First-principles data

Ti₄MoIr₃(100) [I4/mmm] (t_film = 6.6 Å) was studied in HSE, where its electron work function equals 4.60 eV. Nb₅Mo₄Ru(110) [P4/mmm] (t_film = 9.0 Å) was studied in r²SCAN+SOC, where its electron work function equals 4.50 eV. Within r²SCAN+D3(BJ), a 2D sheet of ZrNbTe₄ [C2/m] (layer count 2) is found to have an electron work function of 4.77 eV. The (11-20) surface of Y2BiTe [R-3m] (4.4 Å film) was studied in AM05, where its electron work function equals 3.07 eV. Within r²SCAN, a (100)-oriented film of Fe₂Pt₂Ni₅ (film thickness ~12 Å, plane indexed on the ordered lattice, Pd replacing the outermost Ni atoms) is found to have an electron work function of 4.93 eV. Au₂Ag₃Cu₂(110) [Cmmm] (t_film = 12.0 Å) was studied in GGA-PBEsol, where its electron work function equals 4.57 eV. Y₃IrNi₂Al₃(101̄0) [P6̄2m] (t_film = 6.0 Å) was studied in HSE, where its electron work function equals 2.82 eV. Within DFT-LDA, a neutral chlorine-on-germanium antisite defect (Cl_Ge) in a sheet of Y₂GeCl₂ (cell size N_atoms = 45) is found to have an electron work function of 4.27 eV. BaRhIrSn₂(100) [I4̄m2] (t_film = 8.9 Å) was studied in GGA-PBEsol, where its electron work function equals 3.81 eV. Within r²SCAN, antimony on the sulfur site (Sb_S) (site 2 of 3) in a sheet of ordered SnS₁.₅Te₀.₅ (1 out of 18) (remark: doubtful) is found to have an electron work function of 5.70 eV. Cs₄RbCuSb₂(101̄0) [R3̄m] (t_film = 9.1 Å) was studied in GGA-PBEsol, where its electron work function equals 1.58 eV. Within GGA-PBEsol, Li₂NbF₆(101̄0) [P3̄1m] (t_film = 4.3 Å) (remark: doubtful: a missing or small moment may come from starting with too little spin, or none) is found to have an electron work function of 2.71 eV. Within MS1, MoAs₂(100) [Cmc2₁] (t_film = 9.7 Å) is found to have an electron work function of 4.06 eV. Within r²SCAN+SOC, YRh₂B₂C(100) [I4/mmm] (t_film = 5.6 Å) is found to have an electron work function of 4.23 eV. LaIrGe(001) [P2₁3] (t_film = 6.5 Å) was studied in GGA-PBEsol, where its electron work function equals 3.56 eV. Within HSE06+D3(BJ), a 2D sheet of TiMoSe₄ [C2/m] (layer count 2) is found to have an electron work function of 5.94 eV. W₂Co₃Ni₃(101̄0) [R32] (t_film = 9.7 Å) was studied in HSE, where its electron work function equals 4.44 eV. The (11-20) surface of YSc2N [R-3m] (6.5 Å film) was studied in HSE, where its electron work function equals 3.08 eV. Within DFT-LDA, PtNi₄Cu₄(110) [I4/mmm] (t_film = 10.7 Å) is found to have an electron work function of 4.93 eV. Hf₄C₂AsTe(112̄0) [P6̄m2] (t_film = 3.4 Å) was studied in r²SCAN, where its electron work function equals 4.20 eV. BaSr₂Zn(110) [P4/mmm] (t_film = 5.6 Å) was studied in r²SCAN, where its electron work function equals 2.46 eV. Within HSE, SrPdNiGa₅(010) [Imm2] (t_film = 10.7 Å) is found to have an electron work function of 3.84 eV. Within HISS, the (10-11) surface of LaY4Al2 [R-3m] (9.0 Å film) is found to have an electron work function of 2.70 eV. Zr₅Ru₄Ni(110) [P4/mmm] (t_film = 6.8 Å) was studied in GGA-PBEsol, where its electron work function equals 4.27 eV. Within HSE, Cu₂InSe₂S(010) [Cc] (t_film = 11.7 Å) is found to have an electron work function of 5.95 eV. Within DFT-LDA, the (11-20) surface of BaSrAu4 [P6/mmm] (9.5 Å film) is found to have an electron work function of 3.69 eV. A (100)-oriented film of SrInN (film thickness ~10 Å, plane indexed on the ordered lattice, Ag replacing the outermost In atoms) was studied in rev-vdW-DF2, where its electron work function equals 3.27 eV. A (100)-oriented film of BaPdSn₃ (~10 Å thick, outermost Pd replaced by Ni) was studied in HSE, where its electron work function equals 3.78 eV. A (111)-oriented film of PrSn₃ (~8 Å thick, outermost Sn replaced by In) was studied in GGA-PBEsol, where its electron work function equals 3.81 eV. MgNbRuAl(110) [F4̄3m] (t_film = 17.7 Å) was studied in WC, where its electron work function equals 4.19 eV. The (110) surface of CoPtNi2Al2 [P4mm] (8.0 Å film) was studied in GGA-PBEsol, where its electron work function equals 4.92 eV. RbUAuSe₃(110) [Cmcm] (t_film = 11.9 Å) was studied in DFT-LDA, where its electron work function equals 4.17 eV.